Simulation summary

- Sc2InAlN4 [#10]: DFT-PBE d_min(N–first shell) 2.144 Å, maximum first-shell N–neighbour separation r_max 2.318 Å
- Al7GaN4P4 [#6]: DFT-PBEsol d_min(N–first shell) 1.923 Å, maximum first-shell N–neighbour separation r_max 2.139 Å
- Sn2GeSi3N8 [#5]: DFT-PBE d_min(N–first shell) 1.745 Å, maximum first-shell N–neighbour separation r_max 2.045 Å
- InAl2N3 [#8]: DFT-PBE d_min(N–first shell) 1.860 Å, maximum first-shell N–neighbour separation r_max 2.186 Å
- Ge3Si3N8 [#5]: DFT-PBE d_min(N–first shell) 1.745 Å, maximum first-shell N–neighbour separation r_max 1.888 Å
- GeSi2N4 [P21/m]: DFT-PBEsol d_min(N–first shell) 1.732 Å, maximum first-shell N–neighbour separation r_max 1.851 Å
- Sc5InN6 [P2/m]: DFT-PBEsol d_min(N–first shell) 2.191 Å, maximum first-shell N–neighbour separation r_max 2.320 Å
- Sc3In2N5 [#12]: DFT-PBE d_min(N–first shell) 2.228 Å, maximum first-shell N–neighbour separation r_max 2.356 Å
- Na3BN2 [#14]: DFT-r2SCAN d_min(N–first shell) 1.347 Å, maximum first-shell N–neighbour separation r_max 1.348 Å
- Y2Sc3AlN6 [#12]: DFT-PBE d_min(N–first shell) 2.163 Å, maximum first-shell N–neighbour separation r_max 2.405 Å
- AlB3N3P [Cm]: DFT-PBEsol d_min(N–first shell) 1.395 Å, maximum first-shell N–neighbour separation r_max 1.588 Å
- Zn3In2Si3N8 [Pm]: DFT-PBEsol d_min(N–first shell) 1.698 Å, maximum first-shell N–neighbour separation r_max 2.087 Å